DFT results

Calculations on VZr5Sb2 (I4/mcm) with r2SCAN yield a width of the hyperbolic energy window of 0.00 eV, a C* value in CIELAB colour space of 3, a CIELAB L* of 76, an a* value of 2, a b* component in CIE L*a*b* color space of 3 and a smallest principal plasma frequency ħω_p of 1.98 eV.

With r2SCAN+rVV10, we obtain for BiHgLi2 (I4/mmm) a total magnetic moment per atom of 0.0 Bohr magnetons per atom.

With r2SCAN, we obtain for defect chalcopyrite Ga2CdS4 (I-4) a static dielectric constant of 9. Measurements on Ga2CdS4 (I-4) find a static permittivity of 12.3 (in the basal plane, 300 K).

Calculations on InLaO (P4/nmm) with HSE06 yield a volume per atom of 24 Å³ per atom.

Calculations on Au2BaGeSe4 (C222_1) with r2SCAN+rVV10 yield a formation energy from the elements of -0.8 eV/atom.

Calculations on In2Si2O7 (P2_1/c) with r2SCAN yield a calculated band gap of 3.6 eV.

Calculations on NiAs-type ScTe with the Boltzmann equation for a metal (r2SCAN, scaled by Ziman's formula, with PBEsol's spin-orbit correction) yield a phonon contribution to the resistivity at 77 K from Ziman's formula with the r2SCAN functional and any spin-orbit coupling (SOC) correction of 7.18 μΩ-cm.

With r2SCAN+U, we obtain for V2HoCaO6 (P2_1) a formation energy from the elements of -3.1 eV/atom.

With r2SCAN+rVV10, we obtain for a (101) slab of CuLaOTe (P4/nmm) a surface energy per unit area of 0.8 J m⁻².

Calculations on a (001) slab of Nb3NaO8 (P2_1/c) with r2SCAN yield an ionisation energy of 8.1 eV.

With r2SCAN, we obtain for the (015) surface of FeIr2 (Immm) an electron work function of 5.0 eV.

With r2SCAN, we obtain for anti-CdI2-type Ti2O a resistivity ρ at 300 K of 19 μΩ-cm.

Calculations on Ti4BaSe8 (R-3m) with r2SCAN+rVV10 (remark: the magnetic order is undecided) yield a total magnetic moment per atom of 0.1 Bohr magnetons per atom.

Calculations on NiTa3Ti4 (Im-3m) with r2SCAN yield a total magnetic moment per atom of 0.0 Bohr magnetons per atom.

With r2SCAN, we obtain for Ga5Rh2Sr (Immm) a mass density of 7.20 g/cc, a decomposition energy (negative if stable) of 36 meV per atom, an E_coh per atom of 3.95 eV/atom and an electronic density of states at the Fermi level N(EF) of 0.42 per eV per atom.

Calculations on Co2NbGa (F-43m) with r2SCAN yield a bulk modulus K of 169 GPa.